Computed values

crystal, space group, functional, result
Pd2Au3, Cmcm, r2SCAN meta-GGA, ρλ figure of merit along the worst transport axis 16.7 ×10⁻¹⁶ Ω m²
ordered YTe0.75Se0.25, "Cmmm, No. 65", HSE06 hybrid DFT, bandgap calculated with spin–orbit coupling (SOC) 0.00 eV
Zr2Nb4C3P3, "C2/c, No. 15", r2SCAN meta-GGA, Zr 4d PDOS at E_F (states/eV/Zr atom) 0.29; Nb 4d PDOS at E_F (states/eV/Nb atom) 0.48; C 2p PDOS at E_F (states/eV/C atom) 0.060; P 3p PDOS at E_F (states/eV/P atom) 0.083
LaRhSi3, "I4mm, No. 107", r2SCAN meta-GGA, reflectance at 450 nm 50 %; reflectance at 550 nm 52 %; reflectance at 633 nm 55 %; reflectance at 650 nm 56 %